- reaction Ru(chd)(CO)3* → Ru(cyclo[CH2CHCHCHCHCH])(CO)3* + H* on Ru(10-15), chd: 1,3-cyclohexadiene: rev-vdW-DF2 (remark: this method puts whole depositions too far uphill) reaction energy E_rxn, non-interacting separate adsorbates -1.17 eV
- H atom transfer from adsorbed CH3CH2CH2 to the Si-terminated (112) surface of tetragonal MoSi2, leaving CH3CHCH2*: RPBE//rev-vdW-DF2 (remark: not checked against measurements) reaction energy E_rxn, non-interacting separate adsorbates 0.40 eV
- H-covered Si(001)-2×1, reaction H* + H* → H2(g) (recombinative desorption; both atoms leave one Si atom) with both atoms from the first of two neighbouring top atoms that aren't dimerised (SiH-H and GeH-H), surface supercell of 2.36 nm²: HSE06-D3(BJ)//r2SCAN+rVV10 (remark: not checked against measurements) overall reaction energy, products separated 1.63 eV, energy of reaction to the adsorbed products (desorption not included) 1.77 eV
- the reaction CH3N(CH3)CH2CH2NCH3* → CH3NCH2CHN(CH3)CH3* + H* on Ni/Si-terminated NiSi(111): r2SCAN+rVV10//rev-vdW-DF2 (remark: not checked against measurements) reaction energy E_rxn, non-interacting separate adsorbates -0.65 eV
- NH2/NH-terminated amorphous Si3N4 (4.3 NH2/nm², 4.3 NH/nm²), reaction N-H* + Ru(EtCp)(dmpd) → N-Ru(dmpd)* + EtCpH (Ru(EtCp)(dmpd) = (2,4-dimethylpentadienyl)(ethylcyclopentadienyl)ruthenium) at a full inhibitor layer of acetic acid (bound by AcOH + NH2* → C2H3O2* + NH3; 4.3 per nm²), supercell area of 1.16 nm²: optB88-vdW//r2SCAN+rVV10 (remark: not checked against measurements; its edge-sharing tetrahedra may be unusually reactive; one patch of a glass that a learned potential made; the slab has a lower form) ΔEr for non-interacting reactants going to non-interacting products 1.96 eV
- the reaction SiCl3I* → SiCl3* + I* on Si-terminated TiSi(210) (axes b < c < a): r2SCAN+rVV10//rev-vdW-DF2 (remark: not checked against measurements) reaction energy E_rxn, non-interacting separate adsorbates -1.61 eV
- bond scission step Si(CH3)(OC(CF3)(CHC(CF3)(O)))(a) → SiOC(CF3)(CHC(CF3)(O))(a) + CH3(a) on the Cu(111) facet: r2SCAN+rVV10//rev-vdW-DF2 (remark: not checked against measurements) reaction energy E_rxn, non-interacting separate adsorbates 1.21 eV
- reaction Rh(C2H4)2(acac)* + O* → Rh(C2H4)2* + CH3C(O)2CHC(CH3)O* on Rh(211), acac: acetylacetonate: r2SCAN+rVV10//rev-vdW-DF2 (remark: this method puts whole depositions too far uphill; a pose with a barely broken bond is lower; the slab's lower magnetic state isn't used) reaction energy E_rxn, non-interacting separate adsorbates -0.82 eV
- the reaction SiH4* → SiH3* + H* on Mo(110): rev-vdW-DF2 (remark: not checked against measurements) reaction energy E_rxn, non-interacting separate adsorbates -0.37 eV
- amorphous Ta2O5 surface bearing 4.7 OH groups per nm², reaction O-H* + MoCl5 → O-MoCl4* + HCl at a full inhibitor layer of butylphosphonic acid (bound by BuPO3H2 + OH* → PC4H10O3* + H2O; 4.7 per nm²), less one molecule per cell,, supercell area of 1.27 nm²: r2SCAN+rVV10 (remark: not checked against measurements; one patch of a glass that a learned potential made; other bonds change too; the reference layer relaxed to a lower form; the separated products may be too high; the slab has a lower form) ΔEr for non-interacting reactants going to non-interacting products 0.24 eV
- step in which adsorbed AlCl3 and adsorbed CoCl2 react to give adsorbed AlCl4 and adsorbed CoCl on Al/Co-terminated CoAl(110): optB88-vdW//rev-vdW-DF2 (remark: this method puts whole depositions too far uphill; a bond is so stretched that an adsorbate may be little more than its pieces; the program warned about an electronic state) reaction energy E_rxn, non-interacting separate adsorbates -0.54 eV
- amorphous Si2N2O with 1.7 NH2, 3.4 OH and 3.4 NH per nm², reaction AsH3 → AsH2* + H* (with the H going to the surface's N or O, opening one of the surface's Si-N bonds), 1.18 nm² cell: HSE06-D3(BJ)//r2SCAN+rVV10 (remark: not checked against measurements; its edge-sharing tetrahedra may be unusually reactive; one patch of a glass that a learned potential made; the slab has a lower form) energy change from isolated reactants to adsorbed products, surface annealed -0.26 eV
- reaction SiCH3* → CH3* + Si* on Si-terminated C49-TiSi2(021) (axes a < c < b): optB88-vdW//rev-vdW-DF2 (remark: not checked against measurements) reaction energy E_rxn, non-interacting separate adsorbates -0.01 eV
- stepped (000-1) surface of 4H-SiC (bilayer step height), all other surface sites capped by H, reaction CH3* + H* → CH2* + H2(g) (elimination from an adsorbed fragment; the group's H leaves with the other site's H, and its C atom bonds to that site) at an atom of a step's edge and the lower terrace's nearest (Si-CH3 and C-H), surface supercell of 2.62 nm²: HSE06-D3(BJ)//r2SCAN+rVV10 (remark: not checked against measurements) overall reaction energy, products separated 2.66 eV, energy of reaction to the adsorbed products (desorption not included) 2.59 eV, energy cost of desorbing the gaseous product from the surface 0.07 eV
- elementary step Al(N(CH3)2)F2* → F* + Al(N(CH3)2)F* on the Al termination of Al3Ta(110): r2SCAN+rVV10//rev-vdW-DF2 (remark: this method puts whole depositions too far uphill) reaction energy E_rxn, non-interacting separate adsorbates 0.89 eV
- hydrogenated amorphous silicon carbonitride (SiCN:H) with 39% H (modelled as Si36N22C28H54), reaction Si-H + HF → Si-F + H2 of one molecule with one Si-H bond, at one 1.49 Å bond picked as typical, with the attacked Si bonded to 1 H and 3 C, and the leaving H to 1 Si: rev-vdW-DF2 on r2SCAN+rVV10 geometries (remark: the same calculation in r2SCAN+rVV10 missed its lab check on reaction energies; the glass is a bond-switching model) final-state energy relative to the free reactant molecule and pristine glass (by-product in the gas phase, negative if exoergic) -1.40 eV
- conversion of Ir(CH2CHCH2)3* + H* into Ir(CH2CHCH2)2* + CH3CHCH2* on the Si-terminated IrSi(011) slab (bulk cell with b < a < c): RPBE//rev-vdW-DF2 (remark: this method puts whole depositions too far uphill) reaction energy E_rxn, non-interacting separate adsorbates -1.25 eV
- pristine (100) surface of TiN, reaction RuO4 → RuO3* + O* at a full inhibitor layer of trimethoxy(propyl)silane (bound by Si(nPr)(OMe)3 → SiC5H13O2* + CH3O*; 1.7 per nm²), supercell area of 1.78 nm²: optB88-vdW//r2SCAN+rVV10 (remark: not checked against measurements; other bonds change too) reaction energy to the adsorbed products, relative to the separated reactants -10.50 eV
- GaN (10-10) surface, otherwise clean, reaction In(CH3)3(g) + NH2* → NH(In(CH3)2)* + CH4(g) (exchange with a surface group; the two bonds swap partners) at a surface Ga atom, next to an H-covered N atom, in-plane cell area 1.32 nm²: rev-vdW-DF2//r2SCAN+rVV10 (remark: not checked against measurements; other bonds change too) energy change on going from the separated reactants to the separated products -2.14 eV, reaction energy to the adsorbed product state, referenced to the separated reactants, before desorption -2.21 eV, energy cost of desorbing the gaseous product from the surface 0.08 eV
- reaction Co(Me-amd)* → Co(CH3NC(CH3)NCH2)* + H* on Co(0001), Me-amd: N,N'-dimethylacetamidinate: r2SCAN+rVV10//rev-vdW-DF2 (remark: this method puts whole depositions too far uphill) reaction energy E_rxn, non-interacting separate adsorbates -0.39 eV
- CoH* + H* → Co* + H2* on CoSi2 (111), Si-terminated surface: r2SCAN+rVV10//rev-vdW-DF2 (remark: this method puts whole depositions too far uphill) reaction energy E_rxn, non-interacting separate adsorbates 0.56 eV
- hydrogenated amorphous silicon carbide (SiC:H) with 42% H (modelled as Si40C44H60), reaction Si-CH3 + NH3 → Si-NH2 + CH4 of one molecule with one Si-CH3 bond, at one 1.88 Å bond picked as typical, with the attacked Si bonded to 4 C, and the leaving C to 3 H and 1 Si at angles of 106°, 108° and 120° to the bond: r2SCAN+rVV10 (remark: this method missed its lab check on reaction energies; the glass is a bond-switching model) final-state energy relative to the free reactant molecule and pristine glass (by-product in the gas phase, negative if exoergic) -0.75 eV
- α-cristobalite SiO2(101) with single silanols (one OH per surface Si) at 4.9 per nm², reaction O-SiH2(NEt2)* → O-SiH3* + EtN=CHMe (β-hydride elimination; following O-H* + SiH2(NEt2)2 → O-SiH2(NEt2)* + HNEt2; the grafted Si is bonded to one O of the surface), surface supercell of 1.63 nm²: rev-vdW-DF2//r2SCAN+rVV10 (remark: not checked against measurements) overall reaction energy, products separated 1.97 eV, overall reaction energy to separated products, best site found 1.95 eV, energy of reaction to the adsorbed products (desorption not included) 1.25 eV, energy cost of desorbing the gaseous product from the surface 0.73 eV
- scission of surface-bound CCHCHC(C)CHC into surface-bound CCHCHCCHC and a carbon adatom on Ir(111): optB88-vdW//rev-vdW-DF2 (remark: not checked against measurements) reaction energy E_rxn, non-interacting separate adsorbates 0.04 eV